DFT results

Calculations on MoVTe₄ in P6̄m2, hexagonal with r²SCAN yield a largest spin moment on one atom of 1.164 μB.